Calculated properties

Q: What does EAM (force field) give for monoclinic intermetallic TiCu9 [C2/m]?
A: The K0 is 92 GPa.

Task: estimate the r²SCAN result for the (0 1 0) orthorhombic Se1 Te1 surface [P212121] (thickness t = 6.6 Å).
Answer: ionization potential (IP) 4.82 eV

Task: estimate the HSE06 result for the Pb_Na defect (site 2 of 2) in rhombohedral Cl1 F6 Na3 Sn2 [R-3c] (on 1 of 6 sublattice sites) (remark: doubtful: it includes the strain energy of another functional's geometry).
Answer: energy of substitution 3.72 eV

Task: estimate the PBEsol result for the Co_Si defect in tetragonal iridium silicide Ir3Si [I4/mcm] (on 1 of 8 sublattice sites).
Answer: electronic DOS in a window of about ±0.4 eV centered on the Fermi energy 0.704 states/eV per atom, DOS spin polarization near EF 3.46 %, net spin magnetisation per cell 2.403 μB and maximum local spin moment 1.623 μB

Q: What does mTASK give for a neutral Rb interstitial in RbNaTeBr6 [P312] (27-atom cell)?
A: The net spin magnetisation per cell is 1 μB and the maximum local spin moment is 0.174 μB.

Q: What does r2SCAN+SOC give for the (110) surface of Ta8Zn [I4/mmm] (13.6 Å film)?
A: The calculated bandgap energy is 0.00 eV.

Task: estimate the vdW-DF3-opt1 result for the (0 1 0) triclinic intermetallic La3Ag3In surface [P-1] (thickness t = 11.2 Å).
Answer: electronic DOS in a window of about ±0.2 eV centered on the Fermi energy 1.169 states/eV per atom

Q: What does HISS give for the (001) surface of Ni3Si4 [C2/m] (13.5 Å film)?
A: The calculated bandgap energy is 0.00 eV.

Task: estimate the PBEsol result for tetragonal cesium copper gold bromide Cs2CuAuBr6 [I4/mmm].
Answer: cell volume per atom 31.2 Å³ per atom

Q: What does TM give for the (100) surface of HfTiNi2Si2 [Pmn21] (7.4 Å film)?
A: The electronic DOS in a window of about ±0.2 eV centered on the Fermi energy is 0.903 states/eV per atom.

Q: What does HSE06 give for the (0001) rhombohedral intermetallic Pt2AuSn4 surface [R-3m] (thickness t = 9.2 Å)?
A: The electronic DOS in a window of about ±0.2 eV centered on the Fermi energy is 0.513 states/eV per atom.

Task: estimate the r²SCAN result for monoclinic intermetallic Sr2Pd3Au3Ga2 [C2/m].
Answer: cell volume per atom 20.6 Å³ per atom

Task: estimate the PET-OMat-S (machine-learned potential) result for monoclinic scandium indium aluminum nitride ScInAlN3 [C2/c].
Answer: lowest zone-centre optic mode frequency (negative when imaginary) -111.8 cm⁻¹

Q: What does HISS+SOC give for the (1 1 1) cubic Br6 Cs2 Ge1 surface [Fm-3m] (thickness t = 12.3 Å)?
A: The CBM depth below vacuum is 4.50 eV.

Task: estimate the mBEEF result for tetragonal hafnium titanium molybdenum silicide HfTi4MoSi4 [P4/m].
Answer: cell volume per atom 15.1 Å³ per atom

Task: estimate the HSE06 result for monoclinic tantalum niobium phosphide TaNbP2 [Pc].
Answer: calculated E_LUMO − E_HOMO 0.000 eV

Q: What does PET-OMat-S (machine-learned potential) give for cubic intermetallic LaNiBi [F-43m]?
A: The vL (polycrystal) is 3.624 km s⁻¹, the vt (polycrystal) is 2.053 km s⁻¹ and the Debye temperature ΘD from the average sound velocity is 231.1 K.

Task: estimate the r²SCAN result for the (1 1 0) monoclinic mercury indium selenide Hg2InSe surface [C2/m] (thickness t = 7.8 Å).
Answer: ionization potential (IP) 4.83 eV

Task: estimate the v2-sregTM result for a neutral Mg vacancy in MgRh4Al3 [P4/mmm] (32-atom cell).
Answer: electronic DOS in a window of about ±0.4 eV centered on the Fermi energy 0.267 states/eV per atom

Task: estimate the r²SCAN result for the (1 1 0) monoclinic intermetallic Pt4NiCu5 surface [C2/m] (thickness t = 10.9 Å) (remark: doubtful).
Answer: work function Φ 5.00 eV

Task: estimate the HSE12 result for the (010) surface of AgSbS2 [P2/c] (11.4 Å film).
Answer: CBM depth below vacuum 3.41 eV

Task: estimate the HSE06 result for the K_Na defect (site 1 of 2) in rhombohedral sodium silver iodide Na4AgI5 [R-3m] (on 1 of 16 sublattice sites).
Answer: unit-cell edge length a 4.562 Å, c 55.85 Å, mean dopant–neighbour distance over the 6 closest atoms 3.391 Å and relative change in mean atomic volume 1.598 %

Q: What does r²SCAN give for the V_Mn^{0} defect in monoclinic hafnium manganese oxide HfMnO4 [P2/c] (periodic cell with 24 atoms) (remark: not the ground state; doubtful)?
A: The average nearest-neighbor outward relaxation at the defect site is 0.188 Å and the max. displacement of host atoms is 0.269 Å.

Q: What does PET-OMat-S (machine-learned potential) give for Al substituting for Cd (next to 3 S and 1 Se) in Mg3Cd3S2Se4 [P3m1] (1 in 12)?
A: The energy of substitution is -0.01 eV.

Task: estimate the PBEsol result for HfZr4C4N [I4/mmm].
Answer: K0 246 GPa

Task: estimate the PBEsol result for the (1 1 0) tetragonal intermetallic Ir5Pt surface [P4/mmm] (thickness t = 5.8 Å).
Answer: work function Φ 5.55 eV

Task: estimate the r²SCAN result for the (1 1 0) orthorhombic zirconium nitride Zr4N surface [Cmce] (thickness t = 11.1 Å).
Answer: work function Φ 3.02 eV

Q: What does HSEsol give for Cr2WMoN4 [P-6m2]?
A: The calculated bandgap energy is 0.00 eV.

Task: estimate the LDA result for the Mg_Li defect in monoclinic lithium niobium oxide LiNb3O8 [Cm] (on 1 of 4 sublattice sites) (remark: doubtful).
Answer: net spin magnetisation per cell 0.012 μB and maximum local spin moment 0.003 μB

Task: estimate the r²SCAN result for orthorhombic intermetallic ScZr2Fe [Pnma].
Answer: cell volume per atom 20.1 Å³ per atom

Task: estimate the r²SCAN result for the (1 1 0) tetragonal intermetallic Ru2Co2CuAl5 surface [P4/mmm] (thickness t = 6.3 Å) (remark: doubtful: the cells may be in different spin or electronic states, so their differences needn't come from the stated change).
Answer: surface energy per unit area 2.13 J m⁻²

Task: estimate the HSE06 result for YPt2B2C [I4/mmm].
Answer: K0 219 GPa